r2SCAN+rVV10 predicts that ordered Zr₀.₅Ti₀.₅O₂ in P2/c, monoclinic has a magnetic moment of 0.00 μB/atom. r2SCAN gives TmTiGe in P4/nmm a volume of 20.2 Å³/atom. DD-r2SCANH with spin-orbit coupling predicts that Ir₄Si₃As₂Te₃ in Pc, monoclinic has a computed band gap of 0.98 eV. r2SCAN+rVV10 gives In2SeS in P63mc a density of 5.06 g/cm³, an energy above competing phases of 13 meV/atom and a cohesive energy of 3.44 eV/atom.